Calculations on a sulfur-on-phosphorus substitution (SP) (next to 2 Pd and 2 Si) in orthorhombic PdSi2P3 in #44 (sublattice concentration 1/15) with r²SCAN+SOC (remark: doubtful: the average over energy may be far from the value at the Fermi level itself, and can even change the other way) yield a DOS within ~0.4 eV of EF of 0.159 states/eV per atom.

With r²SCAN+D3(BJ), we obtain for orthorhombic ordered MoS0.5Se1.5 in #26 an atomic volume of 19.9 Å³ per atom.

With DFT-LDA, we obtain for Hf2PSe in R3m (remark: doubtful: it includes the strain energy of another functional's geometry) an E_form of -1.27 eV atom⁻¹.

With DFT (PBEsol), we obtain for a monoclinic potassium cyanide(010) slab in #9 (8.7 Å thick film) a surface energy γ of 0.19 J m-2.